Simulation summary

At the PET-OMat-S (machine-learned potential) level, tetragonal MgCdGe2Bi4 [I-4] shows a bulk modulus of 33 GPa.
According to SevenNet-0 (machine-learned potential), BaRuIrGe2 [I-4m2] has a bulk modulus of 60 GPa.
According to r2SCAN, rhombohedral ruthenium monosilicide [R-3m] has a bulk modulus of 281 GPa.
According to PBEsol, Mg5ZnS2Te4 [Cm] has a bulk modulus of 43 GPa.
At the PBEsol level, CaB2ZrS3O3 [P1] shows a bulk modulus of 70 GPa.
According to PET-OMat-S (machine-learned potential), monoclinic HfZr5In3N3 [Cm] has a bulk modulus of 128 GPa.
According to PBEsol, InCu2Sn4 [R-3m] has a bulk modulus of 66 GPa.
According to PBEsol, LuScSe2 [R3m] has a bulk modulus of 91 GPa.